First-principles data

We ran SCAN on Al1 Ga1 In1 P1 Te3 (Cm) (remark: doubtful: it includes the strain energy of another functional's geometry) and found that its energy of mixing from Ga2AlPTe3 and In2AlPTe3 in the Cm structure is -1.666 meV/atom.